Calculated properties

HSE06 ΔSCF on r2SCAN+rVV10 geometries predicts that a surface Hf atom (bonded to 4 O, and to Cl of the adsorbate; 0.8 Å below the adsorbate-free surface's top heavy atom) beside reacted HCl (split into Cl (on Hf) and H (on O)) on pristine (001) facet of m-HfO$_2$ (surface concentration Γ = 0.95 nm⁻²) (remark: its lab check passed, but had no case like this; the surface is metastable, as it has a lower form; other products may be lower; less sure for a transition metal in a compound) has a binding energy offset of the hafnium 4f7/2 photoemission peak from the substrate's own peak of -0.04 eV.
HSE06 ΔSCF on r2SCAN+rVV10 geometries gives a Hf atom (in C16H41HfN4; bonded to 4 N, and to O of the surface) of reacted Hf(NEt2)4 (turned into C16H41HfN4 (with H from the slab, on O)) on amorphous SiO2 with 4.1 OH per nm² (coverage 0.34 per nm²) (remark: not checked against measurements; one small patch, and a learned potential made the glass; the surface is metastable, as it has a lower form; other products may be lower; less sure for a transition metal in a compound) a core-level Hf 4f7/2 binding-energy shift (relative to Hf bonded to 4 N in gaseous Hf(NEt2)4) of 0.58 eV.